First-principles data

With r2SCAN with semicore states, we obtain for an O atom (bonded to 2 Ga and 1 Zn at 1.82 to 1.94 Å) in In-Ga-Zn oxide (amorphous, 1:4:1 metal atomic ratio) (quenched structure 1, no defects) (remark: such values missed their lab check; a learned potential made the glass) a ¹⁷O quadrupolar coupling constant C_Q of 5.70 MHz.
With r2SCAN, we obtain for an O atom (bonded to 1 In and 3 Zn; to 2 In and 2 Zn without the defect; 3.37 Å from the defect) at an O vacancy holding one H (charge -1; as H on metal; the missing O was bonded to 1 In and 2 Zn; nearest metals Zn at 1.8 Å, Zn at 2.0 Å, In at 2.2 Å, In at 3.2 Å and Zn at 3.3 Å) in a-In-Zn-O (cation ratio In:Zn = 1:2) (remark: such values missed their lab check; a learned potential made the glass; it may ionize in a larger cell; metals trap two of the electrons, and in HSE06 such forms are almost never as stable as charge +1) a ¹⁷O quadrupolar coupling constant C_Q of 2.14 MHz and a quadrupole asymmetry parameter η of 0.89.
With LAK on r2SCAN geometries, we obtain for an O atom (bonded to 2 Ga and 1 Zn; 3.08 Å from the defect) at an O vacancy holding one H (charge -1; as H on metal; the missing O was bonded to 1 In, 2 Ga and 1 Zn; nearest metals Ga at 1.7 Å, Ga at 1.7 Å, Zn at 1.9 Å, In at 2.6 Å and Ga at 3.2 Å) in In-Ga-Zn oxide (amorphous, 1:3:6 metal atomic ratio) (remark: such values missed their lab check; a learned potential made the glass; metals trap two of the electrons, and in HSE06 such forms are almost never as stable as charge +1) a ¹⁷O quadrupolar coupling constant C_Q of 3.82 MHz.
With LAK on r2SCAN geometries, we obtain for an O atom (bonded to 2 In, 1 Ga and 1 Zn; 2.85 Å from the defect) at an O vacancy (charge 0; the missing O was bonded to 1 In, 2 Ga and 1 Zn; nearest metals Ga at 1.6 Å, In at 1.7 Å, Ga at 2.5 Å, Zn at 2.6 Å and In at 3.8 Å) in In-Ga-Zn oxide (amorphous, 1:2:1 metal atomic ratio) (remark: such values missed their lab check; a learned potential made the glass) a ¹⁷O quadrupolar coupling constant C_Q of -3.74 MHz.
Calculations on an O atom (bonded to 1 In, 1 Ga and 1 Zn; 3.24 Å from the defect) at an O vacancy (charge 0; the missing O was bonded to 1 In, 1 Ga and 1 Zn; nearest metals Ga at 1.4 Å, Zn at 1.8 Å, In at 2.2 Å, Zn at 3.0 Å and In at 3.5 Å) in low-density amorphous InGaZnO₄ (5.24 g/cm³) with LAK on r2SCAN geometries (remark: such values missed their lab check; a learned potential made the glass) yield a ¹⁷O quadrupolar coupling constant C_Q of 4.69 MHz.
With HSE06 on r2SCAN geometries, we obtain for an O atom (bonded to 3 In and 1 Ga; 3.51 Å from the defect) at interstitial H (charge -1; as H on metal; nearest metals In at 1.8 Å, In at 2.0 Å, Ga at 2.8 Å, In at 3.0 Å and Ga at 3.7 Å) in a-In-Ga-O (cation ratio In:Ga = 3:1) (remark: such values missed their lab check; a learned potential made the glass; usually not the lowest form at this charge) a ¹⁷O quadrupolar coupling constant C_Q of 2.06 MHz.
Calculations on an O atom (bonded to 4 In; 2.85 Å from the defect) at an O vacancy (charge 0; the missing O was bonded to 3 In and 1 Zn; nearest metals In at 1.8 Å, Zn at 2.4 Å, In at 2.6 Å, In at 2.7 Å and In at 3.0 Å) in amorphous In-Zn oxide (In:Zn = 5:1) with LAK on r2SCAN geometries (remark: such values missed their lab check; a learned potential made the glass; it may ionize in a larger cell) yield a ¹⁷O quadrupolar coupling constant C_Q of -0.65 MHz.
Calculations on an O atom (bonded to 2 In and 2 Zn at 1.91 to 2.27 Å) in amorphous In-Ga-Zn oxide (In:Ga:Zn = 5:1:3) (defect-free, quenched sample 2) with LAK on r2SCAN geometries (remark: such values missed their lab check; a learned potential made the glass) yield a ¹⁷O quadrupolar coupling constant C_Q of 1.95 MHz.
Calculations on an O atom (bonded to 4 In; 2.98 Å from the defect) at an O vacancy (charge 0; the missing O was bonded to 3 In; nearest metals In at 1.7 Å, In at 2.1 Å, In at 2.1 Å, In at 3.1 Å and In at 3.6 Å) in amorphous In-Ga-Zn oxide (In:Ga:Zn = 10:1:1) with HSE06 on r2SCAN geometries (remark: such values missed their lab check; a learned potential made the glass) yield a ¹⁷O quadrupolar coupling constant C_Q of -1.44 MHz.
With HSE06 on r2SCAN geometries, we obtain for an O atom (bonded to 3 In and 1 Ga; 2.86 Å from the defect) at an O vacancy (charge 0; the missing O was bonded to 1 In and 2 Ga; nearest metals Ga at 1.4 Å, Ga at 1.6 Å, In at 2.6 Å, In at 3.8 Å and In at 3.9 Å) in a-In-Ga-O (cation ratio In:Ga = 1:1) (remark: such values missed their lab check; a learned potential made the glass) a ¹⁷O quadrupolar coupling constant C_Q of -3.27 MHz.
Calculations on an O atom (bonded to 1 In, 1 Ga and 2 Zn; 3.56 Å from the defect) at interstitial H (charge +1; as a hydroxyl; nearest metals Ga at 2.4 Å, Zn at 2.8 Å, In at 2.8 Å, In at 3.4 Å and In at 3.5 Å) in In-Ga-Zn oxide (amorphous, 2:3:1 metal atomic ratio) with r2SCAN (remark: such values missed their lab check; a learned potential made the glass) yield a ¹⁷O quadrupolar coupling constant C_Q of -4.23 MHz and a quadrupole asymmetry parameter η of 0.22.
Calculations on an O atom (bonded to 2 Ga and 1 Zn at 1.82 to 1.99 Å) in amorphous In-Ga-Zn oxide (In:Ga:Zn = 2:2:1) (defect-free, quenched sample 7) with r2SCAN (remark: such values missed their lab check; a learned potential made the glass) yield a ¹⁷O quadrupolar coupling constant C_Q of 5.09 MHz and a quadrupole asymmetry parameter η of 0.33.